Calculated properties

At the rev-vdW-DF2 level, AbBcBbA BcCaCcB-stacked bilayer MoSi₂N₄ with parallel layer orientation (anions in capital letters, lowest plane first, field D/ε0 applied along the stacking axis, positive bottom to top, atoms not allowed to move, steps give the vacuum over the slab relative to that under it, omitting the drop the field alone would produce) (remark: not checked against measurements) shows an electrostatic potential step at D/ε_0 = -2 V/nm of -2997.5 mV, an electrostatic potential step at D/ε_0 = -1 V/nm of -1430.8 mV, an electrostatic potential step at D/ε_0 = -0.4 V/nm of -490.9 mV, an electrostatic potential step at D/ε_0 = 0 V/nm of 135.7 mV, an electrostatic potential step at D/ε_0 = 0.4 V/nm of 762.3 mV and an electrostatic potential step at D/ε_0 = 1 V/nm of 1702.3 mV.

According to LDA, a 3-layer stack of WS2 in AbA BcB AbA stacking (sites lettered from the bottom, anions in capitals, in an applied vertical field D/ε0, positive upward, atoms held fixed, steps are vacuum above minus below, without the applied field's own drop) (remark: not checked against measurements) has an electrostatic potential step at D/ε_0 = -2 V/nm of -3104.9 mV, an electrostatic potential step at D/ε_0 = -1 V/nm of -1552.4 mV, an electrostatic potential step at D/ε_0 = -0.4 V/nm of -621.0 mV, an electrostatic potential step at D/ε_0 = 0 V/nm of 0.0 mV, an electrostatic potential step at D/ε_0 = 0.4 V/nm of 621.0 mV and an electrostatic potential step at D/ε_0 = 1 V/nm of 1552.4 mV.

At the rev-vdW-DF2 level, an AbBcA BaCcB-stacked α-In₂Se₃ bilayer with the fourfold-coordinated sides facing outward (anions in capital letters, lowest plane first, field D/ε0 applied along the stacking axis, positive bottom to top, atoms not allowed to move, steps give the vacuum over the slab relative to that under it, omitting the drop the field alone would produce) (remark: not checked against measurements) shows an electrostatic potential step at D/ε_0 = -2 V/nm of -3463.6 mV, an electrostatic potential step at D/ε_0 = -1 V/nm of -1715.3 mV, an electrostatic potential step at D/ε_0 = -0.4 V/nm of -666.8 mV, an electrostatic potential step at D/ε_0 = 0 V/nm of 32.1 mV, an electrostatic potential step at D/ε_0 = 0.4 V/nm of 731.0 mV and an electrostatic potential step at D/ε_0 = 1 V/nm of 1779.4 mV.

According to r2SCAN+rVV10, an AP-stacked MoS₂/WS₂ vdW heterobilayer (bottom → top, AbA BaB) (sites lettered from the bottom, anions in capitals, strained to a common lattice, in an applied vertical field D/ε0, positive upward, atoms held fixed, steps are vacuum above minus below, without the applied field's own drop) (remark: not checked against measurements) has an electrostatic potential step at D/ε_0 = -2 V/nm of -2007.7 mV, an electrostatic potential step at D/ε_0 = -1 V/nm of -988.3 mV, an electrostatic potential step at D/ε_0 = -0.4 V/nm of -376.7 mV, an electrostatic potential step at D/ε_0 = 0 V/nm of 31.1 mV, an electrostatic potential step at D/ε_0 = 0.4 V/nm of 438.8 mV and an electrostatic potential step at D/ε_0 = 1 V/nm of 1050.8 mV.

At the r2SCAN+rVV10 level, an R-type MoSe₂ homobilayer with AbA BcB stacking (anions in capital letters, lowest plane first, field D/ε0 applied along the stacking axis, positive bottom to top, atoms not allowed to move, steps give the vacuum over the slab relative to that under it, omitting the drop the field alone would produce) (remark: not checked against measurements) shows an electrostatic potential step at D/ε_0 = -2 V/nm of -2273.9 mV, an electrostatic potential step at D/ε_0 = -1 V/nm of -1161.0 mV, an electrostatic potential step at D/ε_0 = -0.4 V/nm of -493.5 mV, an electrostatic potential step at D/ε_0 = 0 V/nm of -48.4 mV, an electrostatic potential step at D/ε_0 = 0.4 V/nm of 396.7 mV and an electrostatic potential step at D/ε_0 = 1 V/nm of 1064.1 mV.

At the rev-vdW-DF2 level, an antiparallel ZrSe₂ homobilayer with the stacking sequence AbC AcB (anions in capital letters, lowest plane first, field D/ε0 applied along the stacking axis, positive bottom to top, atoms not allowed to move, steps give the vacuum over the slab relative to that under it, omitting the drop the field alone would produce) (remark: not checked against measurements) shows an electrostatic potential step at D/ε_0 = -2 V/nm of -2042.3 mV, an electrostatic potential step at D/ε_0 = -1 V/nm of -976.3 mV, an electrostatic potential step at D/ε_0 = -0.4 V/nm of -337.0 mV, an electrostatic potential step at D/ε_0 = 0 V/nm of 89.3 mV, an electrostatic potential step at D/ε_0 = 0.4 V/nm of 515.7 mV and an electrostatic potential step at D/ε_0 = 1 V/nm of 1155.3 mV.

According to r2SCAN+rVV10, a 4-layer stack of BN in Ab Bc Ca Ab stacking (sites lettered from the bottom, anions in capitals, in an applied vertical field D/ε0, positive upward, atoms held fixed, steps are vacuum above minus below, without the applied field's own drop) (remark: not checked against measurements) has an electrostatic potential step at D/ε_0 = -2 V/nm of -1280.4 mV, an electrostatic potential step at D/ε_0 = -1 V/nm of -459.2 mV, an electrostatic potential step at D/ε_0 = -0.4 V/nm of 33.7 mV, an electrostatic potential step at D/ε_0 = 0 V/nm of 362.4 mV, an electrostatic potential step at D/ε_0 = 0.4 V/nm of 691.3 mV and an electrostatic potential step at D/ε_0 = 1 V/nm of 1184.7 mV.

At the r2SCAN+rVV10 level, a 3-layer stack of WSe2 in AbA BcB AbA stacking (sites lettered from the bottom, anions in capitals, in an applied vertical field D/ε0, positive upward, atoms held fixed, steps are vacuum above minus below, without the applied field's own drop) (remark: not checked against measurements) shows an electrostatic potential step at D/ε_0 = -2 V/nm of -3328.0 mV, an electrostatic potential step at D/ε_0 = -1 V/nm of -1663.5 mV, an electrostatic potential step at D/ε_0 = -0.4 V/nm of -665.4 mV, an electrostatic potential step at D/ε_0 = 0 V/nm of 0.0 mV, an electrostatic potential step at D/ε_0 = 0.4 V/nm of 665.4 mV and an electrostatic potential step at D/ε_0 = 1 V/nm of 1663.5 mV.

At the LDA level, parallel-stacked bilayer InSe in the AbbA BccB configuration (anions in capital letters, lowest plane first, field D/ε0 applied along the stacking axis, positive bottom to top, atoms not allowed to move, steps give the vacuum over the slab relative to that under it, omitting the drop the field alone would produce) (remark: not checked against measurements) shows an electrostatic potential step at D/ε_0 = -2 V/nm of -2920.1 mV, an electrostatic potential step at D/ε_0 = -1 V/nm of -1466.9 mV, an electrostatic potential step at D/ε_0 = -0.4 V/nm of -595.3 mV, an electrostatic potential step at D/ε_0 = 0 V/nm of -14.1 mV, an electrostatic potential step at D/ε_0 = 0.4 V/nm of 567.0 mV and an electrostatic potential step at D/ε_0 = 1 V/nm of 1438.6 mV.